{"formula": "PdCo2AsTe", "sg": "P21/m", "xc": "PBEsol", "formation energy per atom [eV/atom]": -0.30}
{"formula": "Pt3Pd9Hf2Sc2", "sg": "Cm", "xc": "PET-OMat-S (machine-learned potential)", "formation energy per atom [eV/atom]": -0.95}
{"formula": "Y4N2STe2", "sg": "C2/m", "xc": "HSE06", "formation energy per atom [eV/atom]": -1.92}
{"formula": "ScCo2O6", "sg": "P-31m", "xc": "r2SCAN-L", "remark": "doubtful: it includes the strain energy of another functional's geometry", "formation energy per atom [eV/atom]": -1.75}
{"formula": "AgCo2Ge4", "sg": "R-3m", "xc": "LDA", "formation energy per atom [eV/atom]": -0.16}
{"formula": "Hf2N2Se", "sg": "Immm", "xc": "optB86b-vdW", "formation energy per atom [eV/atom]": -1.77}
{"formula": "V2MgB6", "sg": "P6/mmm", "xc": "PBEsol", "formation energy per atom [eV/atom]": -0.56}
{"formula": "Sn2LaCsO6", "sg": "P4/mmm", "xc": "vdW-DF", "remark": "doubtful: it includes the strain energy of another functional's geometry", "formation energy per atom [eV/atom]": -2.12}
{"formula": "GaIn2PtZr4", "sg": "I4mm", "xc": "PBEsol", "formation energy per atom [eV/atom]": -0.57}
{"formula": "KCsSeF6", "sg": "P312", "xc": "SevenNet-l3i5 (machine-learned potential)", "formation energy per atom [eV/atom]": -2.30}
{"formula": "CsGeSbBr6", "sg": "P312", "xc": "r2SCAN", "formation energy per atom [eV/atom]": -1.08}
{"formula": "C6H6Br2N2O", "sg": "P-1", "xc": "HSE06+D3(BJ)", "formation energy per atom [eV/atom]": -0.23}
{"formula": "Ti5Ta4", "sg": "I4/mmm", "xc": "PET-OMAD-S (machine-learned potential)", "formation energy per atom [eV/atom]": 0.07}
{"formula": "Cr10WMo", "sg": "P-1", "xc": "PET-OMat-S (machine-learned potential)", "formation energy per atom [eV/atom]": 0.05}
{"formula": "Nb3B2", "sg": "P4/mbm", "xc": "HSE06", "formation energy per atom [eV/atom]": -0.79}
{"formula": "Mg2HgS3", "sg": "P3m1", "xc": "vdW-DF", "formation energy per atom [eV/atom]": -1.33}